Formula  Symmetry  System  Method  Remark  Result
hexagonal Ti3Rh2In3(10-10) surface  P-62m, no. 189  -  RPBE  -  RPBE-calculated adsorption energy E_ads for CO -1.597 eV
Hf4N  Pmna  (001) surface  RPBE  -  RPBE-calculated adsorption energy E_ads for CO -2.64 eV
CdIn2SnAs4  I-42m  -  RPBE  relaxed again to a volume 9% larger than its try's  RPBE-calculated adsorption energy E_ads for CO -0.06 eV; RPBE-calculated adsorption energy E_ads for COOH -0.11 eV; RPBE adsorption energy difference (CO minus COOH) 0.05 eV
rhombohedral TaW7  R-3m, no. 166  slab: large  RPBE  -  RPBE-calculated adsorption energy E_ads for CO -1.678 eV
monoclinic FeIr5(001) surface  C2/m, no. 12  slab: large  RPBE  -  RPBE-calculated adsorption energy E_ads for CO -1.952 eV
tetragonal MoB(100) surface  I4_1/amd, no. 141  slab: large  RPBE  -  RPBE-calculated adsorption energy E_ads for CO -2.08 eV
tetragonal Zr7Pd3(105) surface  P4/mmm, no. 123  slab: large  RPBE  -  RPBE-calculated adsorption energy E_ads for CO -2.724 eV
As3Se4  R-3m  (0001) surface  RPBE  -  RPBE-calculated adsorption energy E_ads for CO -0.01 eV
orthorhombic ZrPdAl2(010) surface  Cmcm, no. 63  -  RPBE  -  RPBE-calculated adsorption energy E_ads for CO -1.23 eV
trigonal ordered Hf0.25Zr0.75N(10-10) surface  P-3m1, no. 164  slab: large  RPBE  -  RPBE-calculated adsorption energy E_ads for CO -1.262 eV
Zr4CuAl  P4/mmm  (001) surface  RPBE  -  RPBE-calculated adsorption energy E_ads for CO -3.47 eV
tetragonal Nb4O5(201) surface  P4_2/nmc, no. 137  -  RPBE  -  RPBE-calculated adsorption energy E_ads for CO -2.527 eV
monoclinic RaCaNi(001) surface  P2_1/m, no. 11  -  RPBE  -  RPBE-calculated adsorption energy E_ads for CO -0.92 eV
hexagonal YRh6Sb4(10-11) surface  P-6m2, no. 187  -  RPBE  -  RPBE-calculated adsorption energy E_ads for CO -2.10 eV
cubic LaPd3O4(211) surface  Pm-3n, no. 223  slab: large  RPBE  -  RPBE-calculated adsorption energy E_ads for CO -1.49 eV
arsenopyrite-type RuSbS(010) surface  -  slab: large  RPBE  -  RPBE-calculated adsorption energy E_ads for CO -1.58 eV